First-principles data

[transition-state theory on rev-vdW-DF2//r2SCAN+rVV10] amorphous Al2O3 with 7.2×10¹⁴ OH/cm², (benzene)(1,3-cyclohexadiene)ruthenium adsorbed, supercell area 1.11 nm², p_gas = 10 Pa (remark: not checked against measurements; includes a surface proton's move; one patch of a glass that a learned potential made; the slab has a lower form): log10 of the equilibrium fractional coverage of the molecular (non-dissociated) precursor state at 250 °C, ignoring its reactions = -6.7
[transition-state theory on optB88-vdW//r2SCAN+rVV10] amorphous SiO2 with 4.1 OH per nm², methoxo(methyl)bis(methylcyclopentadienyl)hafnium adsorbed on a full inhibitor layer of (dimethylamino)trimethylsilane (bound by SiMe3(NMe2) + H* → SiC3H9* + C2H7N; 2.8 per nm²), 1.45 nm² cell, gas at 10 Pa (remark: not checked against measurements; one patch of a glass that a learned potential made; the slab has a lower form; with estimated vibrations): log10 of the equilibrium fractional coverage of the molecular (non-dissociated) precursor state at 250 °C, ignoring its reactions = -6.4